Simulation summary

| Compound | Case | Method | Remark | ¹⁷O QCC (C_Q) [MHz] |
|---|---|---|---|---|
| InGaZnO4 (amorphous, low density, 5.53 g/cm³) | O atom (bonded to 2 Ga and 1 Zn at 1.83 to 1.93 Å), defect-free, quenched sample 1 | HSE06 on r2SCAN geometries | such values missed their lab check; a learned potential made the glass | 5.73 |